Computed values

polar Pca2₁ orthorhombic ZrO2, (101)-oriented film at -2% biaxial strain, lowest unconstrained polarization-switching path found for 32 formula units; r2SCAN meta-GGA (remark: not checked against measurements); polarisation switching barrier: 45.7 meV per formula unit
gas-phase ligand exchange MoCp2Cl2 + AlH3 → MoHCpCl2 + AlH2Cp; transition-state theory with Eckart tunneling on r²SCAN-D4//ωB97X-D3(BJ) (remark: not checked against measurements; a lower saddle may exist; needs a change of spin, so may be far slower; another path, which needs no crossing of spins, may set the rate); log10 k_HPL (triplet pathway, T = 100 °C, k in cm³/molecule/s): -12.7; log10 k_HPL (triplet pathway, T = 200 °C, k in cm³/molecule/s): -12.9; log10 k_HPL (triplet pathway, T = 300 °C, k in cm³/molecule/s): -13.0; log10 k_HPL (triplet pathway, T = 400 °C, k in cm³/molecule/s): -13.0
CH2CHCH adsorbed on Al/Rh-terminated RhAl(110) precovered with 4.0 Al(CH3) per nm², 1.01 nm² cell; rev-vdW-DF2; q_Bader(ads): -0.98 e; change in work function due to adsorption: -0.12 eV; maximum harmonic vibrational wavenumber of the adsorbate: 3011 cm-1
clean InAs(001) beta2(2x4), reaction Al(CH3)3(g) → Al(CH3)2* + CH3* (dissociative adsorption) at the two atoms of one dimer (bare As and bare As), outermost-layer dimer, 2.96 nm² slab cell; transition-state theory on RPBE//r²SCAN+rVV10 (remark: r2SCAN+rVV10 missed its lab check on barriers); log10 of the rate in s⁻¹ per unoccupied site for gas-phase reactant at 1 Torr crossing the barrier at 400 °C: -8.8; log10 of the rate in s⁻¹ per unoccupied site for gas-phase reactant at 1 Torr crossing the barrier at 550 °C: -7.1; log10 of the rate in s⁻¹ per unoccupied site for gas-phase reactant at 1 Torr crossing the barrier at 700 °C: -5.9
cubic Ni in Fm-3m, B-steps, running along a close-packed direction with triangular microfacets, on the (111) surface, no reconstruction, monolayer-high; LDA on rescaled PBEsol geometries (remark: the same calculation in r2SCAN+rVV10 missed its lab check); E_step per unit length (extrapolated to L → ∞ from terrace widths L = 4.9–13.4 Å): 182.2 meV/Å
bare Co(0001), N atom (in C6H18N3Ti; bonded to 2 C and Ti; one of 2 alike) of the adsorbed product of the step Ti(NMe2)4 → Ti(NMe2)3* + NMe2*, coverage 1.19 per nm²; r²SCAN ΔSCF on r²SCAN+rVV10 geometries (remark: not checked against measurements; the product may have lower forms; the hole is probably overscreened in this small cell); N 1s BE shift vs. N bonded to 2 C and Ti in Ti(NMe2)4(g) (adsorbate-free surface WF added): 0.03 eV; final-state (screening) part of the N 1s shift (relative to N bonded to 2 C and Ti in gaseous Ti(NMe2)4, after adding the adsorbate-free surface's work function): -1.91 eV
hydroxylated α-Al2O3(0001), with 15.3 bridging OH per nm², reaction O-H* + (O)2SiH(NMe2)* → (O)3SiH* + HNMe2 (later ligand exchange; following O-H* + SiH(NMe2)3 → O-SiH(NMe2)2* + HNMe2 and then O-H* + O-SiH(NMe2)2* → (O)2SiH(NMe2)* + HNMe2; the grafted Si is bonded to two O of the surface), simulation box cross-sectional area: 1.37 nm2; HSE06-D3(BJ)//r²SCAN+rVV10 (remark: not checked against measurements; the by-product is still bonded); reaction energy to the adsorbed products, before desorption: -0.06 eV; energy required to desorb the gaseous product: 0.57 eV
gaseous CrO2I2, name: diiododioxochromium; G0W0@ωB97X-D3(BJ)//ωB97X-D3(BJ) (remark: not checked against measurements); vertical ionization energy from occupied level 7 (counted from the HOMO, degenerate levels as one): 12.4 eV; vertical ionization energy from occupied level 8 (counted from the HOMO, degenerate levels as one): 14.0 eV; vertical ionization energy from occupied level 9 (counted from the HOMO, degenerate levels as one): 14.6 eV; vertical ionization energy from occupied level 10 (counted from the HOMO, degenerate levels as one): 15.2 eV; vertical ionization energy from occupied level 11 (counted from the HOMO, degenerate levels as one): 15.4 eV; vertical ionization energy from occupied level 12 (counted from the HOMO, degenerate levels as one): 21.6 eV
non-crystalline In-Zn oxide of metal composition In:Zn = 1:2, O atom (bonded to 4 Zn at 1.93 to 2.17 Å), defect-free, melt-quenched sample 3; r2SCAN meta-GGA (remark: such values missed their lab check; a learned potential made the glass); C_Q(¹⁷O): -2.60 MHz; quadrupole asymmetry parameter η: 0.55
the reaction (CH3)2NNH2* → CH3N(CH2)NH2* + H* on Rh(111) precovered with 1.3 hfac per nm², 1.57 nm² cell, hfac: hexafluoroacetylacetonate; harmonic transition-state theory on optB88-vdW//rev-vdW-DF2 (remark: the same calculation in rev-vdW-DF2 missed its lab check on clean surfaces' barriers; any barrier to entering the layer is left out; may be too fast, as any rise to the separated fragments isn't counted); log10 of the reactive sticking coefficient at 300 °C, neglecting site blocking by the layer: 0.0
wurtzite ZnO(0001) fluorinated with 5.6 bridging F nm⁻², etch step *ZnF + HF(g) → *ZnF-F + H (on 1 O), where F is shared with Zn and Zn (HF splitting its H-F bond), site Zn initially bonded to O (1.93 Å), O (1.93 Å), O (1.94 Å) and F (2.07 Å), 1.08 nm² cell; transition-state theory on r²SCAN+rVV10 (remark: not checked against measurements; a barrierless path may exist; the polar slab has an unscreened field); log10 of the forward rate per vacant site (s⁻¹) from the gas at a reactant partial pressure of 1 Torr and 250 °C: 1.7; log10 of the forward rate per vacant site (s⁻¹) from the gas at a reactant partial pressure of 1 Torr and 600 °C: 2.1; base-10 logarithm of the first-order rate constant in s⁻¹ for reaction of the adsorbed reactant at 25 °C: -6.0; base-10 logarithm of the first-order rate constant in s⁻¹ for reaction of the adsorbed reactant at 250 °C: 2.2; base-10 logarithm of the first-order rate constant in s⁻¹ for reaction of the adsorbed reactant at 600 °C: 6.6
hexagonal TaN in P-62m, vacancy-assisted Fe migration, substituting for Ta, as a complex with a vacant Ta site; PBEsol on r²SCAN geometries (remark: the same calculation in r2SCAN missed its lab check; may not be converged with the cell's size); diffusion activation energy at constant vacancy concentration: 3.87 eV
the reaction CH3CH(CH2)CH3* → CH3C(CH2)CH3* + H* on Al-terminated NiAl(100); r²SCAN+rVV10//rev-vdW-DF2 (remark: the same calculation in rev-vdW-DF2 missed its lab check; the barrier may be too low, as DFT didn't follow the whole path); transition-state energy relative to the adsorbed reactant: 0.78 eV
the reaction NH3* → NH2* + H* on Ru(0001) precovered with 5.9 C2H5 per nm², 1.02 nm² cell; harmonic transition-state theory on RPBE//rev-vdW-DF2 (remark: the reactant is unbound in this method, so this means little); log10 of the forward rate constant in s⁻¹ at 200 °C: 1.4; log10 of the forward rate constant in s⁻¹ at 300 °C: 3.5; log10 of the forward rate constant in s⁻¹ at 400 °C: 5.0
non-crystalline In-Ga oxide of metal composition In:Ga = 2:1, 11 non-hydroxyl O atoms (those within 4 Å of the defect) at interstitial H (charge +1; as a hydroxyl; nearest metals Ga at 2.4 Å, In at 2.6 Å, Ga at 2.9 Å, In at 2.9 Å and In at 3.1 Å); r2SCAN meta-GGA (remark: not checked against measurements; a learned potential made the glass; without the cell's charged background, about 0.2 eV higher per unit of positive charge); mean initial-state chemical shift in O 1s binding energy with respect to the same sites in the defect-free host: 0.17 eV
initially bare anatase TiO2(001), after replacing 10.9 O per nm² by 2 F each, 1.28 nm² cell; r²SCAN+rVV10 (remark: a rebuilt layer, which a real surface needn't reach; the starting surface has a lower form); pre-modification mean Bader charge, lifted surface Ti bonded to 6 added F: 2.29 e; final mean Bader charge on lifted surface Ti with 6 bonds to added F: 2.48 e
a-Ga2O3, O atom (bonded to 4 Ga; 3.75 Å from the defect) at an O vacancy (charge 0; the missing O was bonded to 3 Ga; nearest metals Ga at 1.6 Å, Ga at 1.7 Å, Ga at 1.8 Å, Ga at 3.2 Å and Ga at 3.4 Å); r2SCAN meta-GGA (remark: not checked against measurements; a learned potential made the glass; with the core hole its sign may differ); O 1s BE shift (initial state only) vs. mean O BE of the defect-free film: 0.51 eV; defect-induced initial-state shift in the O 1s binding energy of the same atom: 0.03 eV
reaction MoH2Cp2* → MoH2(cyclo[CCHCHCHCH])(Cp)* + H* on Mo(110) precovered with 11.4 O per nm², slab area 1.75 × 10⁻¹⁴ cm² per cell; RPBE//rev-vdW-DF2 (remark: the layer has a lower arrangement that the search missed; the barrier may be far too high, as the path may not begin at the reactant's lowest pose); transition-state energy referenced to the vapor-phase reactant: 1.07 eV
cubic Mo3Si in Pm-3n, S interstitial, minimum-energy S site, neighbors: 1 Si and 4 Mo, with Si dislodged from host lattice sites; r2SCAN meta-GGA; net Bader charge of sulfur: -1.45 e; Bader atomic volume of sulfur: 14.4 Å3
amorphous InGaZnO_x (In/Ga/Zn molar ratio 3/2/1), O atom (bonded to 2 In, 1 Ga and 1 Zn; 3.24 Å from the defect) at an O vacancy (charge 0; the missing O was bonded to 1 In and 2 Ga; nearest metals Ga at 1.5 Å, Ga at 1.7 Å, In at 2.7 Å, Ga at 3.3 Å and Zn at 3.6 Å); HSE06 on r²SCAN geometries (remark: such values missed their lab check; a learned potential made the glass; the sign means little, as η is near 1); C_Q(¹⁷O): 2.86 MHz
hafnon (HfSiO4), Bi on the Hf site, charge -1, atom: Si with 4 O at 1.61 to 1.63 Å, 3.0 Å from the defect; PBEsol ΔSCF on r²SCAN geometries (remark: such values missed their lab check; the frozen core may make Si's shifts 10 to 20% too large); Si 2p core-level shift relative to the perfect crystal: -0.48 eV
diamond (Fd-3m) with Tl on 1.56% of the C sites (2.8×10²¹ cm⁻³), periodic array of neutral dopants, at the undoped r2SCAN lattice, no spin-orbit coupling; HSE06 on r²SCAN geometries (remark: not checked against measurements; the valence band edge is ill-defined); computed mean energy of the second-lowest minority-spin in-gap impurity band relative to the VBM: 1.50 eV; computed bottom of the second-lowest minority-spin impurity band in the gap above the valence band edge: 1.32 eV; computed E_top − E_VBM of the second-lowest minority-spin impurity band in the gap: 1.79 eV; filling of the second-lowest spin-minority impurity band within the gap: 52 %; Tl-projected weight of the second-lowest minority-spin IB in the gap: 27 %; percentage of the second-lowest-energy minority-spin dopant-induced gap band residing on atoms next to thallium: 36 %
Zn on Si's site near the interface of pseudomorphic Si0.75Ge0.25 on Si(001), 2.0-Å depth into Si0.75Ge0.25 relative to interface 1, bonded to 4 Si atoms; HSE06 hybrid DFT (remark: one site in one model; this method missed its lab check); U_eff (q = -1): 0.35 eV
In2O3(111) (bixbyite, clean surface), surface O atom (bonded to 3 In, and to Si of the adsorbate; 0.2 Å above the adsorbate-free surface's top heavy atom) beside reacted SiH2Cl2 (split into ClH2Si (on O) and Cl (on In)), areal coverage of 0.56 per square nanometer; PBEsol ΔSCF on r²SCAN+rVV10 geometries (remark: its lab check passed, but had no case like this; other products may be lower); O 1s core-level binding energy (CLBE, from the surface's pre-adsorption vacuum level, aligned to one measured peak): 536.76 eV; O 1s BE shift from the substrate signal: 1.65 eV
wurtzite GaN, complex of In on the Ga site and Ca on the Ga site, charge 0, spin 1/2, about C1 symmetry, nucleus: Ga with 4 N at 1.93 to 1.96 Å, 1.96 Å from the atom with the most spin; HSE06 hybrid DFT (remark: the isotropic part lacks core polarization); smallest-magnitude principal value of the ⁶⁹Ga hyperfine tensor: -92.8 MHz; middle principal value of A(⁶⁹Ga) by magnitude: -95.5 MHz; largest-magnitude principal value of the ⁶⁹Ga hyperfine tensor: -97.7 MHz
zinc-blende InP in F-43m, Zr on the In site, most favourable atomic arrangement for each defect charge; DD-r²SCAN; V_rel (q = +1, E_F = VBM): 3.9 Å3; ΔV_rel (q = +1, E_F = E_C): 17.9 Å3; rate of change of the formation energy with equibiaxial tensile strain in (001), charge +1, Fermi level at the top of the valence band: -16 meV/%; ∂E_form/∂ε for [110] uniaxial loading with free lateral relaxation, tensile strain positive, charge +1, Fermi energy at the VBM: -8 meV/%
F-adsorbed Pd(111) (θ = 30.5 F/nm², initially adsorbate-free surface), removal of one surface atom as PdF2(g), periodic surface cell, 0.79 nm² in area; rev-vdW-DF2//r²SCAN+rVV10 (remark: not checked against measurements; a rebuilt layer, which a real surface needn't reach; an upper bound; its electronic state is in doubt); E_removal (easiest site found, any ligands from the surface): 3.23 eV
Re_6 supported on β-Si3N4 (10-10) with 4.5 NH2 per nm² and 4.5 NH per nm², energetically preferred flat adsorption geometry; r²SCAN+rVV10; shortest intracluster Re–Re distance: 2.19 Å; min. distance to a surface nitrogen atom: 2.15 Å; net atomic charge summed over the cluster, Bader method: -0.05 e; cluster net spin magnetic moment from Hirshfeld analysis: 1.9 μ_B; adhesion energy of the cluster to the support, without cluster relaxation energy (positive = attractive): 4.78 eV
non-crystalline In-Ga oxide of metal composition In:Ga = 1:5, In atom (bonded to 6 O; 3.71 Å from the defect) at an O vacancy (charge 0; the missing O was bonded to 3 Ga; nearest metals Ga at 1.4 Å, Ga at 1.6 Å, Ga at 2.8 Å, Ga at 3.2 Å and Ga at 3.4 Å); r2SCAN meta-GGA (remark: such values missed their lab check, which had only other elements; a learned potential made the glass); ¹¹⁵In nuclear quadrupole coupling constant (C_Q): 108 MHz; quadrupole asymmetry parameter η: 0.50
w-AlN, complex of Y on the Al site and Ca on the Al site, charge +1, spin 1, about Cs symmetry, nucleus: Al with 4 N at 1.85 to 1.90 Å, 1.9 Å from the atom with the most spin, mean of 2 alike; HSE06 hybrid DFT (remark: the isotropic part lacks core polarization); isotropic component of the aluminum-27 hyperfine interaction: -14.1 MHz; ²⁷Al anisotropic hyperfine constant b (A∥ = a + 2b): 0.38 MHz
MgF2(110), reaction Mg(CH3COO)2* → Mg vacancy + Mg(CH3COO)2(g) at a top Mg atom (originally bonded to 5 F), periodic surface cell, 1.58 nm² in area; rev-vdW-DF2//r²SCAN+rVV10 (remark: not checked against measurements; a state may be metastable); ΔE_des of the etch product: 4.80 eV
cubic ZrC in Fm-3m, Fe(i) migration; r2SCAN meta-GGA; QTAIM (Bader) net atomic charge of Fe at the saddle point: 0.17 e; Fe magnetic moment at the saddle point: 1.82 μ_B; relaxation volume ΔV_rel at the transition state: 17.4 Å3; minimum Fe-C distance at the transition state: 1.84 Å; minimum Fe-Zr distance at the transition state: 2.15 Å